First-principles data

Crystal, Space group, Functional, Largest sphere-integrated spin magnetic moment [μB]
ordered K1.5Na0.5FeO4, "P-3m1, No. 164", r2SCAN+U, 1.41
VPuNaCl6, "P-31c, No. 163", r2SCAN+U, 4.72